First-principles data

ordered Sc0.5Ga0.5N in Cm, in the ScAlN2 lattice by r2SCAN -> hole eff. mass (directional harmonic avg.) 0.384 mₑ
NaLiGaSbS4 in P2/m, in the NaLiScSbS4 lattice by r2SCAN -> hole eff. mass (directional harmonic avg.) 0.600 mₑ
C10H14FeN4O12 in P-1 by PBEsol+SOC -> maximum atom-resolved spin moment 3.661 Bohr magnetons, maximum absolute m_orb over all atomic sites 0.098 Bohr magnetons
SrPd5Ge2 in Immm, +2.4% equibiaxial strain in (001) by PBEsol -> computed energy gap 0.00 eV